Computed values

1. (101) surface of α-cristobalite SiO₂ with 4.9 Q³ silanols per nm², reaction O-AlEt2* + NH2 → O-AlEt(CH2CH2)* + NH3 (hydrogen abstraction by a radical; following O-H* + AlEt3 → O-AlEt2* + C2H6; the grafted Al is bonded to one O and one OH of the surface), 1.63 nm² surface cell: RPBE//r²SCAN+rVV10 (remark: not checked against measurements) reaction energy with reactants and products at infinite separation -0.54 eV, energy of the adsorbed products relative to the separated reactants, prior to desorption -1.01 eV, energy cost of releasing the product molecule from the surface into the gas phase 0.46 eV
2. the reactant complex of the gas-phase reaction HfCpCl3 + HOSiH2OSiH2OH → Hf(OSiH2OSiH2OH)Cl3 + CpH, singlet; path: direct proton transfer from the second OH; second reactant: a molecular model of a pair of neighbouring silanols; surface modeled: silica: ωB97X-D3(BJ) S − S(separated reactants) at 298 K and 1 bar -233.2 J/(mol K), Hf···O separation in the additional bonding contact between the reactants 2.38 Å, order of the additional hafnium-oxygen bond between the two reacting species from Mayer analysis 0.35, Hirshfeld group charge Q of the atoms originating from the first reactant -0.21 e
3. gaseous AlCpH2, name: (cyclopentadienyl)dihydridoaluminium: CCSD(T)//ωB97X-D3(BJ) (remark: not checked against measurements) ionization energy without geometry relaxation 8.61 eV, ionization energy (adiabatic) 8.32 eV
4. bond-breaking step that turns adsorbed CH₄ into adsorbed CH₃ plus hydrogen adatom on Hf/N-terminated HfN(100): rev-vdW-DF2 (remark: not checked against measurements; the program warned about an electronic state) energy of reaction with all species adsorbed separately -0.18 eV
5. Cu (Fm-3m), W-H pair (W on Cu's site and interstitial H), 108-site supercell: PBEsol on rescaled r²SCAN geometries (remark: not checked against measurements) Eb of the most stable configuration found (Eb > 0 for attraction) 0.120 eV
6. Lu-doped wurtzite Ga₀.₇₅Sc₀.₂₅N with Lu on 12.5% of cation sites, σ = 0, single SQS configuration, Ga₃₀Sc₁₂Lu₆N₄₈: HSE (remark: this method missed its lab check) calculated bandgap energy (counting any defect levels) 3.48 eV
7. rearranged NH₂/NH-terminated amorphous Si₃N₄ after replacement of 2.6 NH₂/nm² with F, reaction NH2(surface) + HF(g) → F(surface) + NH3(g), surface unit cell of 1.16 nm²: r²SCAN+rVV10 (remark: not checked against measurements; its edge-sharing tetrahedra may be unusually reactive; one patch of a glass that a learned potential made) average ΔE of reaction over the coverage range from zero to the present coverage -0.99 eV, mean differential reaction energy over the coverage step from 1.7 per nm² to this coverage -0.90 eV
8. a-HfO₂ slab with 6.7 surface OH per nm², reaction [CHO2]* + HfCl4 → Cl* + [CHO2]HfCl3* at a full inhibitor layer of HCOOH (bound by HCOOH + OH* → CHO2* + H2O; 6.7 per nm²), less one molecule per cell,, 1.19 nm² surface unit cell: HSE06-D3(BJ)//r²SCAN+rVV10 (remark: not checked against measurements; in the adsorbed product the ligand only bridges to the surface; one patch of a glass that a learned potential made; other bonds change too) adsorbed-product state energy with respect to the isolated reactants -1.35 eV
9. O-site vacancy in 1:5 Ga:Zn amorphous oxide (cation atomic ratio), sample #3, 150 atoms: r²SCAN + transition-state theory (remark: a learned potential made the glass; not checked against measurements) activation energy for defect diffusion (charge +2, 100–400 °C) 1.67 eV, common logarithm of the pre-exponential diffusion constant D₀ in cm² s⁻¹, charge state +2, 100 to 400 °C -2.0
10. clean Ni(111) surface after uptake of 14.4 H atoms/nm², surface unit cell of 0.62 nm²: r²SCAN+rVV10 ⟨Q_Bader⟩ for added H bound to 3 Ni at an fcc site -0.25 e, average bond distance r(H–Ni) at the fcc adsorption site (added H coordinated by 3 Ni) 1.670 Å
11. K adatom on a free-standing 1H-MoS₂ monolayer with two neighbouring V_S2 column vacancies, top and bottom S missing in each, TS for passing through the sheet: r²SCAN+rVV10 distance from the sheet's mid-plane 0.00 Å, q_Bader(K) 0.62 e, Hirshfeld magnetic moment of K 0.06 Bohr magnetons, M_tot 1 Bohr magnetons, shortest K–Mo interatomic distance 2.34 Å, shortest K–S interatomic distance 2.95 Å
12. wurtzite AlN with In on 16.7% of the cation sites, (0001) film at -2% biaxial strain, one quasi-random Al40In8N48 cell: DFT-LDA (remark: the same calculation in HSE06 missed its lab check) calculated bandgap energy (counting any defect levels) 3.09 eV
13. GaF3(01-12) at its fivefold site, ligand transfer F* + SiCl2(CH3)2 → Cl* + SiFCl(CH3)2, which hands Cl to a top Ga atom (originally bonded to 5 F), 2.01 nm² cell: r²SCAN+rVV10 (remark: not checked against measurements) reactant adsorption energy before reaction (negative means binding) -1.12 eV, ΔE_rxn (separated reactants → adsorbed products, before desorption) -1.66 eV
14. H-covered Si(001)-2×1, reaction GeCl2(g) + H* → GeHCl2* (insertion in a surface bond) at a surface Ge atom next to Ge, 2.36 nm² cell: transition-state theory on RPBE//r²SCAN+rVV10 (remark: not checked against measurements) log10 of the number of barrier crossings per second per free site from the gas at 1 Torr and 400 °C -8.8, log10 of the number of barrier crossings per second per free site from the gas at 1 Torr and 600 °C -6.4, log10 of the number of barrier crossings per second per free site from the gas at 1 Torr and 800 °C -4.9, log10 of the number of barrier crossings per second per free site from the gas at 1 Torr and 1000 °C -3.8
15. clean Si(001)-2×1, band of the Si-P stretch of PH2 bonded to Si (mixed with the motion of the slab's own bonds; one mode per cell) at the reacting site after the step PH3(g) → PH2* + H* (at the two atoms of one dimer (bare Si and bare Ge)), 2.4 nm² cell: GGA-PBEsol (remark: the product may have lower forms) mean length of the bonds involved in the stretch 2.272 Å
16. amorphous InGaZnO_x (In/Ga/Zn molar ratio 5/1/6), Zn atom (bonded to 3 O and 2 H; to 4 O without the defect; 1.83 Å from the defect) at an O vacancy holding two H (charge 0; as two H on metals; the missing O was bonded to 1 In and 3 Zn; nearest metals Zn at 1.9 Å, Zn at 1.9 Å, In at 2.1 Å, Zn at 2.2 Å and In at 3.6 Å): HSE06 on r²SCAN geometries (remark: such values missed their lab check; a learned potential made the glass) C_Q (e²qQ/h) of ⁶⁷Zn 25.5 MHz